amorphous SiO₂ after drying, with exposed, strained Si and a free OH coverage of 1.4 per nm², reaction MoCl5 → MoCl4* + Cl* (opening one of the surface's Si-O bonds), 1.45 nm² cell, gas at 10 Pa; transition-state theory on rev-vdW-DF2//r2SCAN+rVV10 (remark: this method missed its lab check on sticking probabilities; an upper limit; no saddle was found; one patch of a glass that a learned potential made; the slab has a lower form); log10 of the reaction probability per collision (250 °C) 0.0